First-principles data

Crystal & Space group & Case & Functional & Remark & Result \\
\hline
Au$_2$Ca & Imma, orthorhombic & grain-boundary-free, perfectly rough surfaces (p = 0), orientationally averaged & r2SCAN + spin-orbit coupling + a Boltzmann size-effect model & not checked against measurements; its bulk resistivity comes from a calculation that missed its lab check & electrical resistivity as a 5 nm thin film at 295 K 30.7 μΩ cm; electrical resistivity as a 10 nm thin film at 295 K 22.5 μΩ cm; electrical resistivity as a 20 nm thin film at 295 K 18.1 μΩ cm; electrical resistivity as a 50 nm thin film at 295 K 15.4 μΩ cm \\
Ni$_3$Sn$_4$ & C2/m, monoclinic & (110) single crystal, in-plane transport perpendicular to [001], fully diffuse surface scattering (p = 0) & r2SCAN + a Boltzmann size-effect model & not checked against measurements; its bulk resistivity comes from a calculation that missed its lab check & electrical resistivity as a 5 nm thin film at 295 K 51.3 μΩ cm; electrical resistivity as a 10 nm thin film at 295 K 37.1 μΩ cm; electrical resistivity as a 20 nm thin film at 295 K 29.2 μΩ cm \\
C14 YOs2 & P63/mmc & averaged over orientations, single crystal with fully diffuse surfaces & RPBE + a Boltzmann size-effect model & not checked against measurements; its bulk resistivity comes from a calculation that missed its lab check; the phonons aren't converged; the lattice has imaginary phonons at 295 K in one or more functionals; the mean free path is too short for Boltzmann transport to be reliable & electrical resistivity as a 5 nm thin film at 295 K 108 μΩ cm; electrical resistivity as a 10 nm thin film at 295 K 102 μΩ cm; electrical resistivity as a 20 nm thin film at 295 K 99.3 μΩ cm; electrical resistivity as a 50 nm thin film at 295 K 97.6 μΩ cm \\